formula & space group & functional & result \\
\hline
Rh$_4$SbAs$_3$ & No. 6 & DFT (r2SCAN) & average Bader charge of Rh -0.19 e; average Bader charge of Sb 0.56 e; average Bader charge of As 0.07 e \\
Nb$_5$W$_4$Fe & No. 123 & DFT (r2SCAN) & average Bader charge of Nb 0.70 e; average Bader charge of W -0.70 e; average Bader charge of Fe -0.69 e \\
Sr3FeSn2O9 & P-3m1 & r²SCAN+U & average Bader charge of Sr 1.64 e; average Bader charge of Fe 2.01 e; average Bader charge of Sn 2.60 e; average Bader charge of O -1.35 e \\
CrNi$_6$Zn$_3$ & No. 11 & DFT (r2SCAN) & average Bader charge of Cr 0.75 e; average Bader charge of Ni -0.24 e; average Bader charge of Zn 0.23 e \\
LiGa$_4$VO$_8$ & No. 12 & r²SCAN+U & average Bader charge of Li 0.90 e; average Bader charge of Ga 1.97 e; average Bader charge of V 1.95 e; average Bader charge of O -1.34 e \\
Sc$_2$MgRh$_2$ & No. 71 & DFT (r2SCAN) & average Bader charge of Sc 1.53 e; average Bader charge of Mg 1.46 e; average Bader charge of Rh -2.26 e \\
HgReO$_4$ & No. 14 & r²SCAN+rVV10 & average Bader charge of Hg 0.75 e; average Bader charge of Re 2.94 e; average Bader charge of O -0.92 e \\
Ag$_3$ReCl$_8$ & No. 21 & r²SCAN+rVV10 & average Bader charge of Ag 0.70 e; average Bader charge of Re 1.85 e; average Bader charge of Cl -0.49 e \\
K$_4$ZnP$_2$ & No. 166 & r²SCAN+rVV10 & average Bader charge of K 0.75 e; average Bader charge of Zn 0.08 e; average Bader charge of P -1.54 e \\
Pd$_8$Pt$_2$In & No. 12 & DFT (r2SCAN) & average Bader charge of Pd -0.07 e; average Bader charge of Pt -0.18 e; average Bader charge of In 0.89 e \\
RbAlThS$_4$ & No. 11 & r²SCAN+rVV10 & average Bader charge of Rb 0.85 e; average Bader charge of Al 2.35 e; average Bader charge of Th 2.40 e; average Bader charge of S -1.40 e \\
Sn$_3$GeSe$_4$ & No. 31 & r²SCAN+rVV10 & average Bader charge of Sn 0.92 e; average Bader charge of Ge 0.68 e; average Bader charge of Se -0.86 e \\
PaBrCl4 & Pnnm & r²SCAN+rVV10 & average Bader charge of Pa 2.60 e; average Bader charge of Br -0.56 e; average Bader charge of Cl -0.51 e \\
MnNiRh2 & P4/mmm & DFT (r2SCAN) & average Bader charge of Mn 0.87 e; average Bader charge of Ni 0.02 e; average Bader charge of Rh -0.45 e \\
KDyMo$_2$O$_8$ & No. 60 & DFT (r2SCAN) & average Bader charge of K 0.90 e; average Bader charge of Dy 2.29 e; average Bader charge of Mo 2.75 e; average Bader charge of O -1.09 e \\
Ti$_3$Ta$_2$B$_6$ & No. 65 & DFT (r2SCAN) & average Bader charge of Ti 1.44 e; average Bader charge of Ta 0.97 e; average Bader charge of B -1.05 e \\
C$_{18}$H$_{14}$BrNO & No. 4 & r²SCAN+rVV10 & average Bader charge of C 0.07 e; average Bader charge of H 0.09 e; average Bader charge of O -1.21 e; average Bader charge of N -1.34 e; average Bader charge of Br -0.07 e \\
C$_{10}$H$_9$Cl$_2$NO$_3$ & No. 2 & r²SCAN+rVV10 & average Bader charge of C 0.15 e; average Bader charge of H 0.07 e; average Bader charge of O -0.71 e; average Bader charge of N 0.34 e; average Bader charge of Cl -0.17 e \\
Sn$_3$BrF$_5$ & No. 14 & DFT (r2SCAN) & average Bader charge of Sn 1.56 e; average Bader charge of Br -0.71 e; average Bader charge of F -0.80 e \\
CaLaY$_2$S$_4$ & No. 10 & DFT (r2SCAN) & average Bader charge of Ca 1.44 e; average Bader charge of La 1.53 e; average Bader charge of Y 1.79 e; average Bader charge of S -1.64 e \\
FePtAu2 & P4mm & DFT (r2SCAN) & average Bader charge of Fe 0.83 e; average Bader charge of Pt -0.46 e; average Bader charge of Au -0.18 e \\
AuTa2Se6 & C2/m & r²SCAN+rVV10 & average Bader charge of Au 0.03 e; average Bader charge of Ta 1.81 e; average Bader charge of Se -0.61 e \\
1T-RhTe$_2$ & No. 164 & r²SCAN+rVV10 & average Bader charge of Rh -0.22 e; average Bader charge of Te 0.11 e \\
C7H7CeN2O8 & P-1 & r²SCAN+rVV10 & average Bader charge of Ce 2.31 e; average Bader charge of C 1.07 e; average Bader charge of O -1.26 e; average Bader charge of N -1.29 e; average Bader charge of H 0.41 e \\
CrWLa₂C₃ & Cm & DFT (r2SCAN) & average Bader charge of La 1.42 e; average Bader charge of W 1.14 e; average Bader charge of Cr 1.06 e; average Bader charge of C -1.68 e \\
BaAg$_2$SeS & No. 108 & r²SCAN+rVV10 & average Bader charge of Ag 0.31 e; average Bader charge of Ba 1.45 e; average Bader charge of Se -1.11 e; average Bader charge of S -0.96 e \\
ThCr2Si2-type BaZn$_2$As$_2$ & - & DFT (r2SCAN) & average Bader charge of Ba 1.39 e; average Bader charge of Zn 0.53 e; average Bader charge of As -1.22 e \\
Sr$_2$CoPtO$_6$ & No. 14 & r²SCAN+U & average Bader charge of Sr 1.63 e; average Bader charge of Co 1.74 e; average Bader charge of Pt 1.79 e; average Bader charge of O -1.13 e \\
BaAg$_2$SiTeS$_3$ & No. 8 & r²SCAN+rVV10 & average Bader charge of Ag 0.33 e; average Bader charge of Ba 1.50 e; average Bader charge of Si 2.37 e; average Bader charge of Te -0.73 e; average Bader charge of S -1.27 e \\
C36 TaCo2 & P63/mmc & DFT (r2SCAN) & average Bader charge of Ta 0.90 e; average Bader charge of Co -0.45 e \\
RaPb$_3$Se$_4$ & No. 65 & r²SCAN+rVV10 & average Bader charge of Ra 1.44 e; average Bader charge of Pb 0.95 e; average Bader charge of Se -1.07 e \\
Y2ZnTe & R-3m & r²SCAN+rVV10 & average Bader charge of Y 1.61 e; average Bader charge of Zn -1.77 e; average Bader charge of Te -1.46 e \\